compound  space group  theory  density of states within about 0.2 eV of the Fermi level [states/eV per atom]
Ta2NbTiSi4  Pmm2  r2SCAN  0.411